When the Cu–vacancy complex (Cu_Zn–Vac_Zn) in wurtzite zinc oxide is calculated with DFT-r2SCAN, the E_b (Cu_Zn^{×} + Vac_Zn^{•} -> (Cu_Zn-Vac_Zn)^{•}, energy released on pairing) is 0.65 eV, the E_b (Cu_Zn^{×} + Vac_Zn^{×} -> (Cu_Zn-Vac_Zn)^{×}, energy released on pairing) is 0.60 eV, the E_b (Cu_Zn^{×} + Vac_Zn′ -> (Cu_Zn-Vac_Zn)′, energy released on pairing) is 0.57 eV and the E_b (Cu_Zn^{×} + Vac_Zn′′ -> (Cu_Zn-Vac_Zn)′′, energy released on pairing) is 0.31 eV. We ran r2SCAN with HSE06 band edges on W incorporated on the C sublattice in zinc-blende silicon carbide (remark: further charges may be stable) and found that its N_unpaired (q = +2) is 0.00 and its N_unpaired (q = +1) is 1.